Simulation summary

According to TPSS, Mg2PCl (No. 156) (remark: doubtful: it includes the strain energy of another functional's geometry) has an E_f of -1.14 eV per atom.
According to r2SCAN meta-GGA, a neutral Sb-on-Ni antisite (site 1 of 2) in SbNiO3 (R3) (40-atom cell) has a mean radial shift ⟨Δr⟩ of the defect's first neighbours (negative if inward) of 0.161 Å and a maximum change in position of a host atom of 0.475 Å.
At the GGA-PBE level, a selenium-for-arsenic substitution in InGaPAs (No. 24) (1 of 8 replaced) shows a calculated E_LUMO − E_HOMO of 0.000 eV.
At the PBE+D3(BJ) level, a neutral sulfur-on-selenium antisite defect (next to 3 In) in InGa3Se2S2 (No. 156) (32-atom simulation cell, with respect to the elemental phases) shows an E_form of -0.41 eV.